DFT results

| formula | case | method | result |
|---|---|---|---|
| the second intermediate in the aqueous cleavage of the Ge-H bond of GeH(SiH3)(OH)-H (a cluster model of SiGe) by OH⁻ | 3 further explicit waters, etchant at 1 mol/L, associative path; at this point: with the bond broken and a new group on the center | B3LYP-D4/C-PCM | Ge(central)–H(leaving) bond length 3.472 angstrom |
| gaseous GeH3⁺ | singlet, cation of: germyl radical | ωB97X-D3(BJ) | central atom–ligand distance d(Ge–H) 1.517 angstrom; H–Ge–H angle 120 deg |
| the transition state in the aqueous oxidation of the Ge-H bond of GeH(GeH3)2-H (a cluster model of germanium) by H2SO5 | 3 further explicit waters, etchant at 1 mol/L, its parts already together, one-step oxidation; at this point: Ge-O forms, H-O forms, Ge-H breaks and O-O breaks | B3LYP-D4/C-PCM | Ge(central)–H(leaving) bond length 1.626 angstrom; imaginary frequency magnitude 764 cm⁻¹; Ge···O distance for the bond being formed 3.040 angstrom; angle between the forming bond and the leaving-group bond 9 deg |
| transition state in the aqueous cleavage of the Ge-H bond of GeH(GeH3)2-H (a cluster model of germanium) by HF | 4 further explicit waters, etchant at 1 mol/L, direct path with no adduct; at this point: Ge-F forms, Ge-H breaks and 5 H transfers | B3LYP-D4/C-PCM | Ge(central)–H(leaving) bond length 1.812 angstrom; imaginary frequency magnitude 1098 cm⁻¹; Ge···F distance for the bond being formed 2.077 angstrom; angle between the forming bond and the leaving-group bond 176 deg |
| gaseous GeH2Me2 | - | PBE0-D3(BJ) | Ge-H bond distance, center to ligand 1.535 angstrom; Ge-C bond distance, center to ligand 1.948 angstrom; IAO atomic charge at the Ge centre 0.69 e; atoms-in-molecules (AIM) charge of the central Ge atom 1.49 e |
| gaseous GeH2(OMe)2⁺ | doublet, cation of: dimethoxygermane | ωB97X-D3(BJ) | central atom–ligand distance d(Ge–H) 1.518 angstrom; shortest distance from the central germanium atom to a ligand oxygen atom 1.721 angstrom; longest centre–ligand distance r$_{max}$(Ge–O) 1.984 angstrom; H–Ge–H angle 124 deg; smallest H–Ge–O valence angle 96 deg; largest ∠H–Ge–O 116 deg |
| gas-phase reaction GeH$_4$ + HCOOH → GeH$_3$OCHO + H$_2$ | - | ωB97X-D3(BJ) | internuclear separation of the reacting Ge–H bond in the first reactant 1.53 angstrom; Ge–H Mayer bond order in the first reactant (reacting bond) 0.96; Hirshfeld partial charge on the Ge atom of the first reactant 0.24 e; bond distance d(H–O) (reactant 2, reacting bond) 0.97 angstrom; H-O Mayer BO (reacting bond, reactant 2) 0.95 |
| gaseous GeH(OMe)3⁺ | doublet, cation of: trimethoxygermane | ωB97X-D3(BJ) | central atom–ligand distance d(Ge–H) 1.516 angstrom; shortest distance from the central germanium atom to a ligand oxygen atom 1.717 angstrom; longest centre–ligand distance r$_{max}$(Ge–O) 2.002 angstrom; smallest H–Ge–O valence angle 98 deg; largest ∠H–Ge–O 122 deg; smallest O–Ge–O valence angle 99 deg |